Computed values

HISS gives Y4Hf3ZrPb4 [C2/m] a volume of 27 Å^3/atom.
r2SCAN+D3(BJ)-ATM gives Y2AlSi2 [Immm] a formation enthalpy of -0.8 eV atom⁻¹.
r2SCAN+SOC predicts that BaZr₂As₂ [I4/mmm, #139] has a formation enthalpy of -1.1 eV atom⁻¹.
PET-OMat-S (machine-learned potential) gives Na₂MnSnBr₆ [R3, #146] a volume of 31 Å^3/atom.
TM predicts that FeGa₂Te₄ [P-42m, #111] (remark: not the ground state) has a calculated VBM–CBM gap of 0.0 eV.
r2SCAN gives SbTe₂Se₃ [Pm, #6] a calculated VBM–CBM gap of 0.0 eV.
PBEsol gives CuAl₃P₂Se₂ [P-4m2, #115] (+1% biaxial strain in the (001) plane) (remark: doubtful) an average high-frequency dielectric constant of 8.336 and a static refractive index n(0) averaged over directions of 2.887.
PBEsol gives ZrMoC₂ [R3m, #160] a formation enthalpy of -0.5 eV atom⁻¹.
AM05+SOC gives WMnCrAl [F-43m, #216] a density of states within about 0.2 eV of the Fermi energy of 0.833 states/eV per atom, a largest local spin magnetic moment μ_spin of 1.222 μB and a maximum on-site orbital magnetic moment (absolute value) of 0.028 μB.
HISS predicts that YGaH₆ [R-3m, #166] (+2% biaxial strain in the (0001) plane) has a calculated VBM–CBM gap of 0.0 eV.
LDA predicts that TiMoTe₄ [Pmmn, #59] (remark: doubtful: it includes the strain energy of another functional's geometry) has a formation enthalpy of -0.4 eV atom⁻¹.
PET-OMAD-S (machine-learned potential) predicts that VMoSiGe [Pmm2] has a volume of 14 Å^3/atom.
rVV10 predicts that Al₂Te₂BrI [Cm, #8] has a calculated VBM–CBM gap of 1.6 eV.
LDA gives InAlBSb₃ [Pmn2₁, #31] a calculated VBM–CBM gap of 0.0 eV.
BLYP gives Sr₃In₂SnGe [Imm2, #44] a volume of 35 Å^3/atom.
r2SCAN-L predicts that In₂Al₄N₃As₃ [P3m1, #156] has a formation enthalpy of -0.4 eV atom⁻¹.